Calculated properties

HfIn$_{2}$MgSe$_{4}$ (space group P-3m1, no. 164) / PBE (remark: doubtful: it includes the strain energy of another functional's geometry) / formation energy: -0.7 eV per atom